Formula & System & Functional & Remark & Binding energy (positive if bound) relative to a free S atom (Fermi level at the VBM of amorphous InGa3Zn2O8) [eV] & Binding energy (positive if bound) relative to a free S atom (Fermi level at mid-gap of amorphous InGa3Zn2O8) [eV] \\
\hline
O vacancy with added S near the amorphous HfO$_2$/amorphous InGa$_3$Zn$_2$O$_8$ interface & 0.7 Å from interface 1 on the amorphous InGa$_3$Zn$_2$O$_8$ side & DFT-HSE06 & one site in one model; a nearby site is lower; a lower state of another sort isn't counted; a lower structure may be missing; includes a wider rearrangement of the stack; an unsure charge correction; not checked against measurements & 13.18 & 7.46 \\